Computed values

hexagonal tantalum disilicide (space group P6<sub>2</sub>22, #180), N at an interstitial site, N incorporated from NH<sub>3</sub> with loss of H<sub>2</sub>, at its preferred site coordinated to 2 Si and 1 Ta; PBEsol on rescaled r²SCAN geometries (remark: not checked against measurements); solution energy E<sub>sol</sub> excluding zero-point energy 2.87 eV; ZPE-corrected solution energy (ZPE from r2SCAN) 2.48 eV
orthorhombic dinickel silicide (space group Pnma, #62), Br trapped at a vacancy of Si, Br neighboring 10 Ni, incl. Si vacancy formation, μ_Br from Br<sub>2</sub>(g), μ_Si from pure Si; RPBE on rescaled r²SCAN geometries (remark: not checked against measurements); solution energy E<sub>sol</sub> excluding zero-point energy 4.38 eV; ZPE-corrected solution energy (ZPE from r2SCAN) 4.40 eV
Ta2AlC (space group P63/mmc), In on C's site; optB86b-vdW on r²SCAN geometries (remark: not checked against measurements); heat of solution of indium (references: bulk In, diamond-phase carbon) 9.27 eV
interstitial Mo in amorphous Hf<sub>2</sub>Si<sub>2</sub>O<sub>5</sub>N<sub>2</sub>, charge +4, Fermi level at the gap centre, ⟨lowest-energy site⟩ averaged over the simulation cells; r2SCAN meta-GGA (remark: not checked against measurements; a learned potential made the glass); solution energy relative to bulk Mo 3.50 eV; formation energy with μ_Mo set to the energy of an isolated Mo atom -2.11 eV
hexagonal tungsten carbide (space group P-6m2, #187), Y substitutional on W, rich limits from the elemental reference phases or the onset of spontaneous vacancy formation, neglecting secondary compound phases; RPBE on r²SCAN geometries (remark: not checked against measurements; may not be converged with the cell's size); heat of solution of bulk yttrium at the W-rich limit 3.92 eV; heat of solution of bulk yttrium at the C-rich limit 3.51 eV
Ti interstitial in hydrogenated amorphous silicon nitride (a-SiN:H, 20 at.% H), charge +3, Fermi level at the gap centre, ⟨lowest-energy site⟩ averaged over the simulation cells; PBEsol on r²SCAN geometries (remark: not checked against measurements; the glass is a bond-switching model); solution energy relative to bulk Ti 2.49 eV; formation energy with μ_Ti set to the energy of an isolated Ti atom -3.34 eV
hexagonal Ti<sub>2</sub>AlC (space group P6<sub>3</sub>/mmc, #194), Pd at an interstitial site; optB86b-vdW on r²SCAN geometries (remark: not checked against measurements); solution energy of Pd relative to bulk Pd -0.18 eV
interstitial Hf in amorphous ZrB<sub>2</sub>, initially placed in the largest voids and relaxed, averaged over sites; PBEsol on r²SCAN geometries (remark: not checked against measurements; a learned potential made the glass; the glass settled further at some sites); solution energy relative to bulk Hf -0.03 eV
cubic zirconium monocarbide (space group Fm-3m, #225), Pd substitutional on C, rich limits from the elemental reference phases or the onset of spontaneous vacancy formation, neglecting secondary compound phases; RPBE on r²SCAN geometries (remark: not checked against measurements); heat of solution of bulk palladium at the Zr-rich limit 2.48 eV; heat of solution of bulk palladium at the C-rich limit 3.36 eV
interstitial Rh in amorphous Si<sub>2</sub>N<sub>2</sub>O, charge +2, Fermi level at the gap centre, ⟨lowest-energy site⟩ averaged over the simulation cells; HSE06 on r²SCAN geometries (remark: not checked against measurements; a learned potential made the glass; the guest binds to a flaw of the glass in some cells); formation energy with μ_Rh set to the energy of an isolated Rh atom -0.29 eV
cubic zirconium mononitride (space group Fm-3m, #225), In substitutional on Zr; optB86b-vdW on r²SCAN geometries (remark: not checked against measurements); solution energy of In relative to bulk In and bulk Zr 5.34 eV
W2C (space group P-31m), Mn on W's site; RPBE on r²SCAN geometries (remark: not checked against measurements); solution energy of Mn relative to bulk Mn and bulk W -0.02 eV
ZrB2 (space group P6/mmm), Bi on B's site; optB86b-vdW on r²SCAN geometries (remark: not checked against measurements; may not be converged with the cell's size); solution energy of Bi relative to bulk Bi and bulk B 9.82 eV
tetragonal titanium trialuminide (space group I4/mmm, #139), He at an interstitial site, preferred site, He with 1 Ti and 4 Al as neighbors, referenced to gas-phase He; r2SCAN meta-GGA (remark: not checked against measurements); solution energy E<sub>sol</sub> excluding zero-point energy 3.50 eV; dissolution energy including zero-point vibrational energy 3.61 eV
interstitial Ni in amorphous Al<sub>2</sub>SiO<sub>5</sub>, charge +3, Fermi level at the gap centre, ⟨lowest-energy site⟩ averaged over the simulation cells; r²SCAN+rVV10 on r²SCAN geometries (remark: not checked against measurements; a learned potential made the glass); solution energy relative to bulk Ni 5.04 eV; formation energy with μ_Ni set to the energy of an isolated Ni atom 0.19 eV
non-crystalline MgSiO<sub>3</sub>, one Ar atom, lowest-energy solute site in one amorphous cell, centred 2.27 Å from the nearest atom of the solute-free host, minimum solute–host separation r(Ar–O) = 2.66 Å; PBE0-D3(BJ) on r²SCAN+rVV10 geometries (remark: not checked against measurements; a learned potential made the glass); E<sub>sol</sub> (vs. free gas, < 0 if bound) 0.74 eV
Ti2AlN (space group P63/mmc), Ir on Ti's site; PBEsol on r²SCAN geometries (remark: not checked against measurements); solution energy of Ir relative to bulk Ir and bulk Ti 2.56 eV
extra Sn atom in organosilicate glass (SiCOH) with one methyl group to three Si, charge +2, Fermi level at the gap centre, ⟨lowest-energy site⟩ averaged over the simulation cells; DD-PBE0 on r²SCAN geometries (remark: not checked against measurements; the glass is a bond-switching model); formation energy with μ_Sn set to the energy of an isolated Sn atom -0.24 eV
tetragonal Ta<sub>4</sub>N<sub>5</sub> (space group I4/m, #87), Cd substitutional on Ta, rich limits from the elemental reference phases or the onset of spontaneous vacancy formation, neglecting secondary compound phases; RPBE on r²SCAN geometries (remark: not checked against measurements); heat of solution of bulk cadmium at the Ta-rich limit 4.66 eV; heat of solution of bulk cadmium at the N-rich limit 2.89 eV
an extra Pd atom in amorphous Ti42Si8N50, relaxed from the largest voids, mean over sites; r2SCAN meta-GGA (remark: not checked against measurements; a learned potential made the glass; an estimate, as the glass settled further at some sites; the glass settled further at some sites); solution energy relative to bulk Pd -0.16 eV
an extra Ta atom in fluorosilicate glass (SiOF) with 7% F, charge +3, Fermi level at mid-gap, mean over cells' lowest sites; r2SCAN meta-GGA (remark: not checked against measurements; the glass is a bond-switching model); solution energy relative to bulk Ta 7.27 eV; formation energy with μ_Ta set to the energy of an isolated Ta atom -0.65 eV
orthorhombic iridium monosilicide (space group Pnma, #62), Nb substitutional on Si, rich limits from the elemental reference phases or the onset of spontaneous vacancy formation, neglecting secondary compound phases; RPBE on r²SCAN geometries (remark: not checked against measurements); heat of solution of bulk niobium at the Ir-rich limit 0.00 eV; heat of solution of bulk niobium at the Si-rich limit 1.33 eV
amorphous TiO2, one N2 molecule, at one cell's lowest site, centred 2.24 Å from the nearest atom of the undisturbed glass, closest contact N to Ti 2.36 Å; rev-vdW-DF2 on r²SCAN+rVV10 geometries (remark: not checked against measurements; a learned potential made the glass; bonds of the glass change); E<sub>sol</sub> (vs. free gas, < 0 if bound) 1.30 eV
interstitial In in amorphous TiN, initially placed in the largest voids and relaxed, averaged over sites; RPBE on r²SCAN geometries (remark: not checked against measurements; a learned potential made the glass; the glass settled further at some sites); solution energy relative to bulk In 1.95 eV
cubic ScAl (space group Pm-3m, #221), Mn substitutional on Sc; RPBE on r²SCAN geometries (remark: not checked against measurements); solution energy of Mn relative to bulk Mn and bulk Sc 0.84 eV
an extra Y atom in amorphous Ta3N5, charge +3, Fermi level at mid-gap, mean over cells' lowest sites; r²SCAN+rVV10 on r²SCAN geometries (remark: not checked against measurements; a learned potential made the glass); solution energy relative to bulk Y -6.55 eV; formation energy with μ_Y set to the energy of an isolated Y atom -10.88 eV
an extra W atom in organosilicate glass (SiCOH) with CH2 as a quarter of its bridges, charge 0, mean over cells' lowest sites; PBEsol on r²SCAN geometries (remark: not checked against measurements; the glass is a bond-switching model); solution energy relative to bulk W 5.30 eV; formation energy with μ_W set to the energy of an isolated W atom -3.84 eV
MoN (space group Pnma), interstitial Fe; RPBE on r²SCAN geometries (remark: not checked against measurements; the perfect host can distort, which makes this less sure); solution energy of Fe relative to bulk Fe 3.45 eV
hexagonal titanium diboride (space group P6/mmm, #191), Ga substitutional on Ti; PBEsol on r²SCAN geometries (remark: not checked against measurements; may not be converged with the cell's size); solution energy of Ga relative to bulk Ga and bulk Ti 5.51 eV
interstitial Pd in a-SiCN:H with 39 at.% H, charge +1, Fermi level at the gap centre, ⟨lowest-energy site⟩ averaged over the simulation cells; DD-PBE0 on r²SCAN geometries (remark: not checked against measurements; the glass is a bond-switching model); formation energy with μ_Pd set to the energy of an isolated Pd atom -0.77 eV
trigonal ditantalum nitride (space group P-31m, #162), Pt substitutional on N, lowest-energy inequivalent site, rich limits bounded by the elemental phases or spontaneous vacancy formation, competing compounds not considered; PBEsol on r²SCAN geometries (remark: not checked against measurements); heat of solution of bulk platinum at the Ta-rich limit 4.56 eV; heat of solution of bulk platinum at the N-rich limit 7.74 eV
Ta2C (space group P-3m1), Os on C's site; PBEsol on r²SCAN geometries (remark: not checked against measurements); heat of solution of osmium (references: bulk Os, diamond-phase carbon) 7.65 eV